DFT results

crystal & symmetry & system & theory & electron effective mass m* [m_0] \\
\hline
cubic Ba2BiTaO6 & Fm-3m & +3% uniaxial strain along [111] & GGA-PBEsol & 0.62 \\
monoclinic Ge3Si3N8 & Pm & - & GLLB-SC & 0.36 \\